PBE+D3(BJ) predicts that the (112̄0) surface plane of Ga₂NP (P3m1) (5.3 Å thick film) has an ionisation energy of 5.4 eV. DFT (LDA) predicts that an ultrathin sheet of epsilon-GaSe (4-layer-thick film) has a CBM depth below vacuum of 4.5 eV. Measurements on GaSe (phase not stated) find an electron affinity of 3.35 eV. DFT-PBE gives the (110) surface plane of 3C-AlN (4.7 Å thick film) an E_surf of 2.3 J/m2. BLYP gives Cs₄HFI₂ (Cmmm) a ΔH_f of -1.7 eV/atom.